Calculated properties

GGA-PBEsol predicts that the (10-10) surface of Hf4In2BN (P-3m1) (8.6 Å film) has a work function of 3.87 eV. SevenNet-l3i5 (machine-learned potential) gives a neutral La vacancy in NiScLaP$_{2}$ (P6$_{3}$mc) (30-atom cell, μ$_{i}$ = μ$_{i}$(pure element)) a defect formation energy of 3.79 eV. r²SCAN gives Au at the Pt position (site 3 of 4) in Pt$_{9}$RuMg$_{2}$ (P4/mmm) (substitution level 1/18) a density of states within about 0.4 eV of the Fermi level of 0.897 states/eV per atom. GGA-PBEsol gives neutral interstitial Rb in PdRb$_{2}$H$_{6}$ (Fm$\bar{3}$m) (36-atom cell, μ$_{i}$ = μ$_{i}$(pure element)) a defect formation energy of 0.47 eV. As measured, CuCNS (β, R3m) has an optical gap of 3.6 eV (p-type, absorption edge at 345 nm, diffuse reflectance). HSE predicts that Hf at the Cu position in beta-CuCNS (R3m) (substitution level 1/8) has a calculated widest gap near the Fermi level of 1.664 eV, a calculated gap between filled and empty levels of 1.075 eV and a net spin moment of the cell of 3 μB. mBEEF gives neutral antisite Ga on the As sublattice (site 1 of 6) in GaIn$_{6}$PAs$_{6}$ (R3m) (42 atoms per supercell) (remark: doubtful: the moment doesn't fit the electron count, so bands are partly filled on this k-mesh) a net spin moment of the cell of 0.643 μB and a largest spin moment on one atom of 0.085 μB. r²SCAN+D3(BJ) predicts that a 2D slab of SnP$_{2}$O$_{6}$F$_{2}$ (P$\bar{3}$) (1 layer thick) has an ionization energy of 9.04 eV. HSE predicts that SnHgCu$_{2}$SeS$_{3}$ (Cm) (remark: doubtful: it includes the strain energy of another functional's geometry) has an energy of formation of -0.39 eV/atom.